First-principles data

Compound & Case & Functional & Remark & Binding energy (positive if bound) relative to a free N atom (charge +2 before and after) [eV] \\
\hline
missing O atom with N added, near the boundary of amorphous Al2O3 on amorphous InGaZnO4 & 1.6 angstroms inside the InGaZnO4 (amorphous) from interface 2 & HISS & one site in one model; includes a wider rearrangement of the stack; a lower structure may be missing; not checked against measurements & 0.98 \\